DFT-r2SCAN predicts that the (10-11) surface plane of titanium (Ti) [No. 191] (11.4-Å-thick slab) has a surface energy of 2.21 J/m^2. Measurements on Ti (phase not stated) find a mean surface energy of 1.7 J/m² (high temperature, printed temperature unit doubtful). mBEEF predicts that the (110) surface plane of Fe3V2Ta [No. 123] (9.9-Å-thick slab) (remark: doubtful: it includes the strain energy of another functional's geometry) has a surface energy of 2.81 J/m^2. DFT-r2SCAN gives the (10-10) surface plane of layered MoLiO2 [No. 166] (5.6-Å-thick slab) a surface energy of 1.80 J/m^2. DFT-HSE06 gives the (110) surface plane of Al4Cu3Mn [No. 123] (8.2-Å-thick slab) (remark: doubtful: it includes the strain energy of another functional's geometry) a surface energy of 0.99 J/m^2. optPBE-vdW gives the (110) surface plane of MoTi2Mg [No. 123] (6.8-Å-thick slab) a surface energy of 1.81 J/m^2. WC gives the (110) surface plane of AlRuNbMg [No. 216] (4.4-Å-thick slab) (remark: doubtful: it includes the strain energy of another functional's geometry) a surface energy of 1.92 J/m^2. GAM predicts that the (11-20) surface plane of TaSc6O12 [No. 148] (9.2-Å-thick slab) (remark: doubtful: it includes the strain energy of another functional's geometry) has a surface energy of 0.84 J/m^2. DFT-PBEsol gives the (110) surface plane of AgScSrSSe2 [No. 63] (7.7-Å-thick slab) a surface energy of 0.63 J/m^2. TM gives the (100) surface of Mg5In [Amm2] (4.8 Å film) (remark: doubtful: it includes the strain energy of another functional's geometry) a surface energy of 0.94 J/m^2. DFT (LDA) predicts that the (110) surface plane of ZnYMgCa [No. 99] (5.0-Å-thick slab) (remark: doubtful: it includes the strain energy of another functional's geometry) has a surface energy of 0.86 J/m^2. rev-vdW-DF2 predicts that the (001) surface plane of MgCaS2 [No. 63] (10.9-Å-thick slab) (remark: doubtful: it includes the strain energy of another functional's geometry) has a surface energy of 0.48 J/m^2. DFT-r2SCAN predicts that the (0001) surface plane of Al3Ag2 [No. 166] (10.8-Å-thick slab) has a surface energy of 1.11 J/m^2.